Relaxed structures from a DFT study of Sb on Si's site at the Frank partial of vacancy type in Si (Fd-3m)

They can include metastable forms and reference structures, such as a clean host or a free molecule. Learned potentials proposed many of the starting structures, and made any amorphous part.

The defect in the dipole's cell (SbSi615, net moment 1 μB), relaxed in r2SCAN:
616
Lattice="21.269 -20.057 -2.2998 19.0102 20.057 1.6686 0 0 15.3992" pbc="T T T"
Si 31.864 -7.051 -0.563
Si 34.045 -6.058 -0.587
Si 34.068 -3.668 -0.605
Si 29.591 -3.178 -0.606
Si 36.296 -2.79 -0.622
Si 29.717 -10.598 -0.45
Si 23.003 -13.383 -0.359
Si 23.032 -11.031 -0.365
Si 25.26 -10.162 -0.396
Si 25.292 -7.803 -0.397
Si 20.737 -7.298 -0.357
Si 27.483 -6.804 -0.438
Si 20.728 -4.991 -0.353
Si 27.505 -4.43 -0.423
Si 22.929 -4.216 -0.363
Si 18.589 -1.135 -0.366
Si 18.45 -17.273 -0.332
Si 20.721 -16.52 -0.343
Si 20.748 -14.171 -0.337
Si 16.188 -13.319 -0.297
Si 16.2 -10.956 -0.29
Si 18.483 -10.34 -0.326
Si 18.498 -8.021 -0.335
Si 14.018 -6.878 -0.289
Si 14.034 -4.545 -0.326
Si 16.34 -4.169 -0.343
Si 22.746 -1.936 -0.291
Si 11.759 -9.708 -0.188
Si 11.729 -7.322 -0.158
Si 24.852 -1.112 -0.217
Si 7.359 -6.05 -0.078
Si 24.831 1.156 -0.124
Si 7.394 -3.633 -0.039
Si 9.663 -2.884 -0.045
Si 2.828 -0.381 0.045
Si 27.11 1.397 0.032
Si 7.314 0.44 0.132
Si 9.549 -0.347 0.243
Si 30.739 0.368 1.087
Si 32.973 -0.431 1.194
Si 30.747 -3.901 1.323
Si 32.92 -2.871 1.304
Si 13.174 -1.366 1.278
Si 39.724 -0.379 1.312
Si 37.485 0.4 1.293
Si 30.728 -6.326 1.368
Si 15.451 -1.137 1.434
Si 30.622 2.917 1.376
Si 32.893 3.659 1.371
Si 32.923 6.08 1.412
Si 26.373 -13.256 1.537
Si 26.401 -10.881 1.524
Si 28.581 -9.881 1.482
Si 28.62 -7.493 1.476
Si 24.127 -7.138 1.536
Si 26.313 -3.859 1.526
Si 15.427 1.128 1.529
Si 28.545 7.388 1.513
Si 28.516 9.765 1.536
Si 21.869 -17.286 1.58
Si 24.126 -16.488 1.571
Si 17.322 -14.122 1.619
Si 24.146 -14.125 1.562
Si 19.6 -13.421 1.592
Si 19.626 -11.082 1.593
Si 21.88 -10.315 1.565
Si 15.108 -10.094 1.643
Si 21.899 -7.983 1.563
Si 15.106 -7.75 1.629
Si 17.396 -7.242 1.593
Si 17.416 -4.945 1.582
Si 24.123 -4.811 1.551
Si 19.634 -4.227 1.575
Si 12.964 -3.653 1.597
Si 19.601 -1.921 1.567
Si 21.742 -1.149 1.629
Si 17.534 1.95 1.602
Si 26.262 6.911 1.619
Si 24.081 10.981 1.619
Si 24.096 13.343 1.628
Si 12.835 -10.645 1.716
Si 26.068 -1.571 1.707
Si 21.693 1.151 1.678
Si 17.356 4.229 1.678
Si 23.941 4.19 1.663
Si 12.773 4.424 1.738
Si 26.244 4.576 1.654
Si 19.556 5.006 1.669
Si 19.546 7.313 1.675
Si 14.992 7.808 1.712
Si 21.785 8.04 1.656
Si 15.025 10.167 1.713
Si 21.8 10.359 1.651
Si 17.253 11.043 1.685
Si 17.285 13.395 1.681
Si 19.54 14.187 1.663
Si 19.571 16.537 1.67
Si 21.843 17.292 1.663
Si 8.412 -6.989 1.834
Si 10.657 -6.366 1.792
Si 10.661 -3.949 1.839
Si 23.834 1.919 1.781
Si 12.802 6.801 1.752
Si 10.564 10.601 1.762
Si 3.981 -3.552 1.913
Si 6.25 -2.8 1.903
Si 3.999 2.801 1.946
Si 10.693 3.147 1.932
Si 6.232 3.66 1.936
Si 6.243 6.054 1.909
Si 8.419 7.056 1.875
Si 6.199 -0.387 2.032
Si 27.682 0.137 2.011
Si 3.963 0.408 1.982
Si 10.566 0.683 2.224
Si 29.716 -0.668 2.945
Si 12.603 -0.117 3.146
Si 34.092 0.406 3.145
Si 34.057 -3.652 3.234
Si 29.591 -3.141 3.23
Si 36.291 -2.787 3.226
Si 36.329 -0.393 3.193
Si 31.869 -7.055 3.29
Si 34.044 -6.047 3.258
Si 34.035 2.821 3.278
Si 36.306 3.571 3.266
Si 29.621 3.978 3.346
Si 29.719 -10.596 3.4
Si 27.482 -6.796 3.411
Si 27.513 -4.419 3.425
Si 16.445 -1.901 3.379
Si 29.622 6.4 3.395
Si 31.867 7.022 3.354
Si 18.445 -17.276 3.514
Si 20.718 -16.522 3.506
Si 20.745 -14.172 3.512
Si 23.001 -13.383 3.49
Si 23.031 -11.032 3.485
Si 18.482 -10.341 3.523
Si 25.26 -10.16 3.454
Si 18.497 -8.023 3.515
Si 25.293 -7.801 3.452
Si 20.737 -7.299 3.492
Si 20.727 -4.992 3.496
Si 14.033 -4.548 3.523
Si 16.338 -4.171 3.506
Si 22.928 -4.217 3.485
Si 18.586 -1.136 3.481
Si 18.536 1.164 3.531
Si 14.221 1.584 3.45
Si 25.173 7.775 3.548
Si 25.172 10.12 3.537
Si 27.442 10.685 3.475
Si 16.186 -13.321 3.552
Si 16.199 -10.959 3.559
Si 14.016 -6.882 3.559
Si 22.749 -1.937 3.555
Si 24.857 -1.115 3.626
Si 20.677 1.936 3.592
Si 27.317 3.677 3.575
Si 13.973 3.87 3.638
Si 20.648 4.242 3.591
Si 16.161 4.821 3.613
Si 22.864 4.964 3.587
Si 16.158 7.148 3.63
Si 22.885 7.262 3.579
Si 18.385 7.995 3.605
Si 18.404 10.328 3.605
Si 13.885 10.884 3.644
Si 20.657 11.099 3.581
Si 13.917 13.259 3.635
Si 20.685 13.438 3.583
Si 16.141 14.136 3.609
Si 22.962 14.142 3.561
Si 16.167 16.499 3.604
Si 18.424 17.301 3.598
Si 11.758 -9.716 3.659
Si 11.727 -7.328 3.69
Si 24.83 1.151 3.723
Si 11.666 7.496 3.688
Si 11.704 9.886 3.681
Si 7.358 -6.045 3.772
Si 7.394 -3.63 3.812
Si 9.663 -2.883 3.806
Si 9.561 6.324 3.799
Si 2.83 -0.381 3.898
Si 0.586 0.394 3.875
Si 27.107 1.386 3.878
Si 7.369 2.876 3.864
Si 9.549 3.894 3.85
Si 7.315 0.44 3.982
Si 9.55 -0.347 4.093
Si 30.742 0.366 4.916
Si 32.976 -0.427 5.043
Si 13.175 -1.366 5.128
Si 37.463 0.397 5.131
Si 30.725 -6.319 5.212
Si 30.741 -3.888 5.159
Si 32.921 -2.863 5.154
Si 39.71 -0.379 5.156
Si 30.621 2.907 5.227
Si 32.889 3.656 5.219
Si 28.58 -9.879 5.331
Si 28.62 -7.49 5.323
Si 15.453 -1.137 5.284
Si 32.922 6.075 5.261
Si 28.552 7.354 5.344
Si 21.868 -17.286 5.428
Si 24.125 -16.488 5.42
Si 24.146 -14.125 5.411
Si 19.599 -13.422 5.441
Si 26.373 -13.256 5.386
Si 19.625 -11.083 5.442
Si 26.401 -10.88 5.373
Si 21.88 -10.315 5.414
Si 21.899 -7.983 5.412
Si 17.394 -7.243 5.442
Si 24.126 -7.138 5.385
Si 17.415 -4.946 5.431
Si 24.123 -4.811 5.399
Si 19.632 -4.228 5.424
Si 26.313 -3.861 5.373
Si 12.965 -3.654 5.446
Si 19.597 -1.922 5.414
Si 15.428 1.128 5.381
Si 28.52 9.743 5.375
Si 17.321 -14.123 5.467
Si 15.107 -10.096 5.492
Si 15.105 -7.751 5.479
Si 21.738 -1.15 5.473
Si 21.686 1.15 5.525
Si 17.536 1.949 5.454
Si 17.356 4.228 5.528
Si 23.943 4.187 5.51
Si 26.247 4.57 5.498
Si 19.556 5.006 5.519
Si 26.263 6.904 5.466
Si 19.546 7.312 5.526
Si 21.784 8.04 5.507
Si 21.8 10.358 5.501
Si 17.253 11.042 5.535
Si 24.081 10.98 5.469
Si 24.096 13.343 5.478
Si 17.285 13.394 5.532
Si 19.54 14.186 5.513
Si 19.571 16.537 5.52
Si 21.843 17.292 5.513
Si 12.834 -10.647 5.566
Si 10.658 -6.368 5.639
Si 26.061 -1.575 5.556
Si 23.826 1.917 5.623
Si 12.773 4.423 5.587
Si 12.801 6.8 5.6
Si 14.992 7.807 5.563
Si 15.026 10.165 5.563
Si 10.569 10.598 5.615
Si 8.412 -6.992 5.678
Si 10.661 -3.95 5.688
Si 8.421 7.057 5.726
Si 3.982 -3.552 5.762
Si 6.25 -2.8 5.753
Si 3.968 0.409 5.832
Si 4 2.802 5.796
Si 10.693 3.147 5.782
Si 6.234 3.662 5.786
Si 6.244 6.055 5.759
Si 6.202 -0.388 5.883
Si 27.678 0.128 5.853
Si 10.566 0.682 6.074
Si 29.718 -0.673 6.768
Si 36.327 -0.393 7.045
Si 12.603 -0.118 6.995
Si 34.09 0.403 6.996
Si 31.869 -7.06 7.131
Si 34.043 -6.048 7.107
Si 34.057 -3.653 7.08
Si 29.596 -3.142 7.075
Si 36.29 -2.788 7.075
Si 34.035 2.818 7.125
Si 36.305 3.57 7.115
Si 29.718 -10.599 7.248
Si 16.448 -1.9 7.229
Si 29.62 3.973 7.194
Si 29.621 6.396 7.245
Si 31.866 7.02 7.202
Si 23.002 -13.382 7.339
Si 23.032 -11.03 7.334
Si 25.261 -10.159 7.303
Si 25.294 -7.799 7.302
Si 20.735 -7.3 7.341
Si 27.485 -6.794 7.261
Si 20.724 -4.994 7.345
Si 27.513 -4.415 7.272
Si 22.924 -4.219 7.333
Si 18.59 -1.136 7.331
Si 14.22 1.585 7.3
Si 27.443 10.678 7.314
Si 18.447 -17.273 7.364
Si 20.719 -16.521 7.356
Si 20.747 -14.171 7.361
Si 16.186 -13.323 7.401
Si 16.198 -10.959 7.409
Si 18.481 -10.342 7.372
Si 18.495 -8.024 7.364
Si 14.017 -6.88 7.409
Si 14.034 -4.546 7.372
Si 16.339 -4.17 7.356
Si 22.735 -1.94 7.401
Si 18.541 1.164 7.383
Si 20.683 1.935 7.445
Si 27.315 3.676 7.423
Si 20.65 4.241 7.44
Si 22.867 4.961 7.436
Si 22.887 7.259 7.428
Si 25.175 7.772 7.396
Si 25.172 10.117 7.385
Si 20.657 11.098 7.431
Si 20.686 13.437 7.433
Si 22.962 14.142 7.41
Si 18.421 17.301 7.446
Si 11.758 -9.712 7.507
Si 11.728 -7.325 7.539
Si 24.839 -1.117 7.467
Si 13.972 3.87 7.488
Si 16.161 4.82 7.463
Si 16.159 7.146 7.479
Si 11.668 7.492 7.538
Si 18.384 7.995 7.455
Si 11.707 9.88 7.531
Si 18.404 10.327 7.455
Si 13.884 10.886 7.492
Si 13.914 13.263 7.48
Si 16.141 14.137 7.459
Si 16.164 16.501 7.451
Si 7.36 -6.05 7.62
Si 24.815 1.149 7.566
Si 9.562 6.323 7.649
Si 7.394 -3.633 7.66
Si 9.663 -2.885 7.655
Si 2.828 -0.381 7.742
Si 0.585 0.394 7.717
Si 27.09 1.387 7.705
Si 7.369 2.876 7.714
Si 9.549 3.893 7.701
Si 7.316 0.44 7.833
Si 9.55 -0.347 7.943
Si 30.742 0.358 8.733
Si 32.974 -0.437 8.894
Si 30.751 -3.916 8.992
Si 32.921 -2.877 9.004
Si 13.176 -1.366 8.978
Si 39.722 -0.379 9.002
Si 37.481 0.399 8.972
Si 30.732 -6.336 9.057
Si 15.453 -1.137 9.133
Si 30.621 2.903 9.076
Si 32.89 3.652 9.066
Si 32.921 6.074 9.11
Si 26.373 -13.257 9.236
Si 26.4 -10.882 9.223
Si 28.58 -9.884 9.179
Si 28.619 -7.497 9.171
Si 24.124 -7.141 9.234
Si 24.119 -4.814 9.247
Si 26.306 -3.864 9.218
Si 15.428 1.128 9.23
Si 28.547 7.372 9.184
Si 28.517 9.755 9.221
Si 21.868 -17.286 9.277
Si 24.125 -16.488 9.27
Si 17.323 -14.12 9.317
Si 24.145 -14.126 9.261
Si 19.601 -13.421 9.291
Si 19.626 -11.082 9.291
Si 21.88 -10.316 9.264
Si 15.111 -10.091 9.341
Si 21.897 -7.984 9.261
Si 15.107 -7.747 9.328
Si 17.397 -7.241 9.292
Si 17.417 -4.943 9.281
Si 19.635 -4.226 9.274
Si 12.965 -3.654 9.296
Si 19.6 -1.921 9.266
Si 21.742 -1.15 9.327
Si 17.536 1.949 9.304
Si 26.249 4.567 9.349
Si 26.264 6.903 9.316
Si 24.082 10.98 9.317
Si 24.097 13.342 9.327
Si 12.837 -10.64 9.415
Si 26.028 -1.582 9.403
Si 21.696 1.15 9.38
Si 17.357 4.228 9.378
Si 23.944 4.186 9.361
Si 12.773 4.423 9.438
Si 19.556 5.005 9.369
Si 19.547 7.312 9.375
Si 14.992 7.807 9.411
Si 21.785 8.039 9.356
Si 15.026 10.166 9.411
Si 21.801 10.358 9.35
Si 17.253 11.042 9.384
Si 17.285 13.394 9.38
Si 19.54 14.186 9.362
Si 19.571 16.537 9.368
Si 21.843 17.292 9.362
Si 8.413 -6.992 9.529
Si 10.658 -6.368 9.49
Si 10.662 -3.949 9.538
Si 23.839 1.915 9.481
Si 12.802 6.8 9.452
Si 10.567 10.594 9.46
Si 3.981 -3.552 9.612
Si 6.251 -2.801 9.602
Si 3.998 2.8 9.645
Si 10.693 3.146 9.632
Si 6.233 3.66 9.635
Si 6.243 6.053 9.608
Si 8.42 7.054 9.575
Si 6.199 -0.388 9.731
Si 27.625 0.133 9.677
Si 3.963 0.408 9.681
Si 10.566 0.682 9.924
Si 29.629 -0.797 10.459
Si 12.604 -0.118 10.845
Si 34.127 0.407 10.825
Si 34.07 -3.668 10.921
Si 29.57 -3.215 10.901
Si 36.298 -2.789 10.923
Si 36.355 -0.395 10.883
Si 31.868 -7.054 10.987
Si 34.047 -6.059 10.953
Si 34.036 2.825 10.977
Si 36.308 3.571 10.967
Si 29.608 4.029 11.018
Si 31.87 7.03 11.049
Si 29.718 -10.598 11.099
Si 27.473 -6.818 11.108
Si 27.491 -4.449 11.119
Si 16.448 -1.9 11.079
Si 29.617 6.432 11.085
Si 18.448 -17.276 11.214
Si 20.72 -16.523 11.206
Si 20.745 -14.173 11.211
Si 23 -13.386 11.189
Si 23.028 -11.035 11.184
Si 18.488 -10.333 11.222
Si 25.256 -10.168 11.153
Si 18.501 -8.017 11.214
Si 25.285 -7.812 11.151
Si 20.74 -7.296 11.192
Si 20.729 -4.99 11.196
Si 14.034 -4.546 11.223
Si 16.34 -4.17 11.206
Si 22.929 -4.216 11.185
Si 18.59 -1.136 11.182
Si 18.54 1.164 11.233
Si 14.22 1.584 11.151
Si 25.175 7.774 11.245
Si 25.172 10.119 11.235
Si 27.443 10.679 11.166
Si 16.202 -13.302 11.253
Si 16.207 -10.943 11.26
Si 14.018 -6.88 11.259
Si 22.738 -1.937 11.259
Si 24.843 -1.116 11.332
Si 20.681 1.936 11.294
Si 27.315 3.675 11.278
Si 13.973 3.87 11.338
Si 20.65 4.242 11.29
Si 16.161 4.821 11.313
Si 22.867 4.962 11.285
Si 16.158 7.148 11.329
Si 22.886 7.26 11.277
Si 18.385 7.995 11.305
Si 18.404 10.328 11.304
Si 13.885 10.884 11.341
Si 20.657 11.098 11.28
Si 13.917 13.258 11.326
Si 20.685 13.437 11.282
Si 16.141 14.135 11.307
Si 22.962 14.141 11.26
Si 16.167 16.499 11.298
Si 18.424 17.301 11.294
Si 11.76 -9.711 11.359
Si 11.728 -7.324 11.39
Si 24.841 1.151 11.426
Si 11.666 7.495 11.388
Si 11.704 9.885 11.382
Si 7.359 -6.05 11.47
Si 7.394 -3.633 11.51
Si 9.663 -2.885 11.505
Si 9.561 6.324 11.499
Si 2.827 -0.381 11.594
Si 0.582 0.394 11.57
Si 27.124 1.376 11.574
Si 7.368 2.875 11.563
Si 9.548 3.894 11.55
Si 7.314 0.44 11.681
Si 9.549 -0.348 11.792
Sb 30.762 0.419 12.561
Si 13.176 -1.367 12.828
Si 33.171 -0.508 12.76
Si 37.472 0.397 12.832
Si 30.723 -6.317 12.91
Si 30.738 -3.882 12.856
Si 32.952 -2.909 12.855
Si 39.716 -0.379 12.856
Si 32.933 3.706 12.925
Si 28.58 -9.881 13.03
Si 28.619 -7.493 13.022
Si 15.453 -1.137 12.984
Si 30.627 3.179 12.971
Si 32.938 6.113 12.963
Si 28.548 7.371 13.045
Si 21.869 -17.286 13.128
Si 24.125 -16.488 13.12
Si 24.145 -14.126 13.111
Si 19.603 -13.42 13.142
Si 26.373 -13.257 13.086
Si 19.627 -11.081 13.142
Si 26.401 -10.882 13.072
Si 21.881 -10.315 13.114
Si 21.899 -7.983 13.112
Si 17.398 -7.24 13.143
Si 24.126 -7.141 13.085
Si 17.418 -4.942 13.132
Si 24.121 -4.813 13.1
Si 19.636 -4.226 13.125
Si 26.313 -3.87 13.074
Si 12.965 -3.654 13.146
Si 19.599 -1.92 13.118
Si 15.428 1.128 13.08
Si 28.519 9.754 13.075
Si 17.326 -14.117 13.169
Si 15.112 -10.087 13.194
Si 15.108 -7.744 13.179
Si 21.74 -1.149 13.181
Si 21.697 1.152 13.227
Si 17.536 1.95 13.154
Si 17.356 4.228 13.228
Si 23.943 4.189 13.211
Si 26.246 4.575 13.197
Si 19.556 5.006 13.219
Si 26.263 6.91 13.165
Si 19.547 7.312 13.225
Si 21.785 8.04 13.206
Si 21.801 10.358 13.2
Si 17.252 11.043 13.234
Si 24.082 10.98 13.168
Si 24.096 13.342 13.177
Si 17.285 13.395 13.23
Si 19.54 14.187 13.212
Si 19.57 16.537 13.218
Si 21.843 17.292 13.212
Si 12.838 -10.634 13.268
Si 10.658 -6.368 13.34
Si 26.047 -1.586 13.258
Si 23.839 1.918 13.328
Si 12.772 4.423 13.287
Si 12.801 6.801 13.301
Si 14.991 7.808 13.262
Si 15.025 10.167 13.262
Si 10.567 10.599 13.314
Si 8.413 -6.992 13.379
Si 10.661 -3.95 13.388
Si 8.42 7.056 13.425
Si 3.981 -3.552 13.462
Si 6.25 -2.801 13.452
Si 3.964 0.408 13.531
Si 3.999 2.801 13.495
Si 10.692 3.147 13.482
Si 6.233 3.661 13.485
Si 6.243 6.054 13.459
Si 6.2 -0.388 13.581
Si 27.652 0.118 13.573
Si 10.565 0.682 13.773
Si 29.632 -0.721 14.59
Si 12.602 -0.118 14.694
Si 34.134 0.411 14.727
Si 36.358 -0.395 14.759
Si 34.046 2.828 14.83
Si 36.315 3.575 14.816
Si 16.448 -1.9 14.93
Si 29.602 4.062 14.948
Si 31.87 7.038 14.908
Si 14.219 1.585 14.999
Si 29.613 6.459 14.97
Si 27.444 10.68 15.019
Si 18.541 1.164 15.082
Si 20.683 1.936 15.143
Si 27.307 3.691 15.127
Si 20.649 4.242 15.14
Si 22.866 4.963 15.136
Si 22.886 7.262 15.128
Si 25.175 7.775 15.097
Si 25.172 10.12 15.086
Si 20.657 11.099 15.13
Si 20.685 13.438 15.132
Si 22.962 14.142 15.11
Si 18.423 17.301 15.146
Si 13.972 3.87 15.187
Si 16.161 4.821 15.162
Si 16.158 7.148 15.179
Si 11.666 7.495 15.239
Si 18.384 7.996 15.154
Si 11.705 9.884 15.232
Si 18.404 10.328 15.154
Si 13.884 10.885 15.192
Si 13.915 13.261 15.181
Si 16.141 14.137 15.159
Si 16.167 16.5 15.151
Si 9.56 6.324 15.349
Si 0.583 0.394 15.421
Si 7.368 2.876 15.413
Si 9.548 3.894 15.4
